Simulation summary

According to DFT (r2SCAN), huntite-type YGa3(BO3)4 [R32] (at 300 K) has a cubic forces at classical thermal displacements percent of harmonic of 12, a four phonon percent of heat carrying phonons scattering of 17 and a tunnelling percent of conductivity of 11.